Simulation summary

Within HISS, MnRu2As [P4/mmm] (spins up-up-down) (remark: doubtful) is found to have an energy difference ΔE with respect to the FM-initialised solution of -55.89 meV per Mn atom.

Within optB88-vdW, orthorhombic Ir10 V1 W1 [Imm2] is found to have a D(E) averaged from about 0.4 eV below to about 0.4 eV above E$_{F}$ of 0.857 states/eV per atom.

Within DFT-PBEsol, monoclinic Hg1 K2 S4 Sn1 [C2] is found to have a theoretical minimum direct band gap of 1.714 eV.

Within PET-OMat-S (machine-learned potential), tetragonal Mn2 Ni1 Pd1 [P4/nmm] (remark: not the ground state) is found to have a C$_{44}$ of 88.75 GPa, a Hill-averaged Poisson ratio of 0.355, a polycrystalline longitudinal sound velocity of 5.581 km/s, a polycrystalline transverse sound velocity of 2.645 km/s and a Θ$_{D}$ (elastic) of 375.1 K.

Within hybrid DFT (HSE06), cubic Ga7 Ti1 [Fm$\bar{3}$m] (+1% biaxial strain in the (001) plane, other dimensions held) is found to have a theoretical band gap of 0.0 eV.

U3O8 [P-62m] was studied in DFT-PBEsol (remark: without LO-TO splitting), where its highest phonon wavenumber at q = 0 (without LO–TO splitting) equals 573 1/cm.

Within r2SCAN+D4, tetragonal Al4 In1 N2 P3 [I$\bar{4}$m2] is found to have a V/N of 16 Å^3/atom.

Lu2SbO2 [I4/mmm] was studied in HSEsol, where its V/N equals 18 Å^3/atom.